Q: What does r²SCAN give for Sc3InN4 (P4/mmm) (+0.5% uniaxial strain along [001])?
A: The strain energy is 0.229 meV/atom and the longitudinal stress in uniaxial tension (+) or compression (−) is 1.449 GPa.

Q: What does PET-OMAD-S (machine-learned potential) give for rock-salt strontium sulfide (Fm3̄m, No. 225) (+1.6% [111] uniaxial strain)?
A: The strain energy is 1.286 meV/atom and the longitudinal stress in uniaxial tension (+) or compression (−) is 1.006 GPa.